With r²SCAN+U, we obtain for K<sub>3</sub>UNb<sub>2</sub>O<sub>9</sub> (space group P-3m1) a distance to the next valence band of its spin of 0.86 eV and a distance to the valence top of the other spin of 0.91 eV.

Calculations on Tl<sub>2</sub>NpSnS<sub>4</sub> (space group P2/m) with r²SCAN+rVV10 yield a distance to the next valence band of its spin of 0.68 eV.

With DFT-r2SCAN, we obtain for Yb<sub>4</sub>Ge<sub>3</sub>O<sub>9</sub>F<sub>6</sub> (space group Cmcm) a distance to the next valence band of its spin of 0.00 eV and a distance to the valence top of the other spin of 0.18 eV.

With r²SCAN+U, we obtain for SrCo(PO4)2 (space group P-1) a distance to the next valence band of its spin of 0.14 eV.

With r²SCAN+rVV10, we obtain for K<sub>2</sub>UGeS<sub>4</sub> (space group P2/m) a distance to the next valence band of its spin of 0.39 eV.

With r²SCAN+U, we obtain for Sr3Sn2VO9 (space group C2/m) a distance to the next valence band of its spin of 1.03 eV.

Calculations on FeOF (space group P4<sub>2</sub>/m) with r²SCAN+U yield a distance to the next valence band of its spin of 0.00 eV.

With DFT-r2SCAN, we obtain for Ag<sub>2</sub>NiVS<sub>4</sub> (space group P-42m) a distance to the next valence band of its spin of 0.17 eV.

Calculations on NiNb2O6 (space group P321) with r²SCAN+U yield a distance to the next valence band of its spin of 0.00 eV.

Calculations on ferrobustamite (Ca<sub>5</sub>FeSi<sub>6</sub>O<sub>18</sub>) with r²SCAN+U yield a distance to the next valence band of its spin of 1.94 eV and a distance to the valence top of the other spin of 1.24 eV.

With r²SCAN+rVV10, we obtain for CuIBr<sub>3</sub> (space group P-1) a distance to the next valence band of its spin of 0.07 eV.

Calculations on NpPtSb (space group F-43m) with DFT-r2SCAN yield a distance to the next valence band of its spin of 0.00 eV.

Calculations on Rb<sub>3</sub>U<sub>2</sub>O<sub>7</sub> (space group Cmcm) with r²SCAN+U yield a distance to the next valence band of its spin of 0.00 eV and a distance to the valence top of the other spin of 0.86 eV.

Calculations on CaGd<sub>2</sub>O<sub>4</sub> (space group Pnma) with DFT-r2SCAN yield a distance to the next valence band of its spin of 0.00 eV.

Calculations on CsK<sub>2</sub>PuF<sub>6</sub> (space group R3) with DFT-r2SCAN yield a distance to the next valence band of its spin of 0.20 eV.

Calculations on CsMgNiCl6 (space group C2) with r²SCAN+U+rVV10 yield a distance to the next valence band of its spin of 0.15 eV.

With DFT-r2SCAN, we obtain for SrSnIrO<sub>6</sub> (space group P-31c) a distance to the next valence band of its spin of 0.00 eV.

Calculations on PbRuF<sub>5</sub> (space group C2/c) with DFT-r2SCAN yield a distance to the next valence band of its spin of 0.24 eV.

Calculations on SrNiPuO6 (space group C2/c) with r²SCAN+U yield a distance to the next valence band of its spin of 0.00 eV.

Calculations on CoV2O6 (space group P21/c) with r²SCAN+U yield a distance to the next valence band of its spin of 0.00 eV.

With r²SCAN+rVV10, we obtain for K<sub>2</sub>PbUSe<sub>4</sub> (space group P2/m) a distance to the next valence band of its spin of 0.30 eV.

Calculations on FeGe<sub>2</sub>O<sub>4</sub> (space group Imma) with r²SCAN+U yield a distance to the next valence band of its spin of 0.16 eV.

Calculations on BaMnSnS4 (space group Fdd2) with r²SCAN+rVV10 yield a distance to the next valence band of its spin of 0.00 eV.

With r²SCAN+U, we obtain for Ba<sub>2</sub>Mn<sub>2</sub>O<sub>5</sub> (space group Pbam) a distance to the next valence band of its spin of 0.00 eV.